r2SCAN meta-GGA predicts that Br at the Σ5 (210)/[001] symmetric tilt GB in body-centred cubic Mo (A = 0.89 nm² per solute) (remark: this method missed its lab check) has a segregation energy at the most stable site, relative to a substitutional site in bulk Mo (negative = favorable segregation) of -2.13 eV.
DFT (PBEsol) predicts that Hf at the coincidence interface of Mo(110) with Ti-terminated TiN(111) (one solute atom per 0.98 nm², matched at 14:13 surface cells, rotated by 0.8°, TiN strained by 0.2% and -2.7%) (remark: not checked against measurements; an idealized interface, with no sites tried inside the TiN) has a segregation energy at the most stable site, relative to a substitutional site in bulk Mo (negative = favorable segregation) of 0.14 eV.
DFT (PBEsol) predicts that argon at the coincidence boundary joining the (110) planes of molybdenum and body-centred cubic tantalum (area per solute 0.63 nm², surface cell ratio 9:8, relative rotation 19.5°, residual Ta strain 1.1% / 1.1%) (remark: not checked against measurements; an idealized interface, with no sites tried inside the Ta; an atom of the conductor has entered the other material) has a segregation energy at the most stable site, relative to a substitutional site in bulk Mo (negative = favorable segregation) of -1.09 eV.